DFT results

monoclinic AlCuZn (#11) was studied in r²SCAN, where its hyperbolic spectral bandwidth Δ(ħω) equals 0.00 eV and its average interband dielectric loss factor ε″ over the 800–2500 nm band equals 70.